DFT results

Pd | PBE | density of states within about 0.2 eV of the Fermi level 2.235 states/eV per atom | mean Fermi velocity 2.741 10⁵ m/s | shear modulus (Hill average) 42.69 GPa | Young's modulus (Hill average) 118.0 GPa | elastic constant C11 199.4 GPa | elastic constant C12 152.0 GPa [expt.: shear modulus = 44.1 GPa (polycrystal, 293 K), Young's modulus = 113 GPa (fcc), C11 = 234 GPa, C12 = 171 GPa (fcc, single crystal)]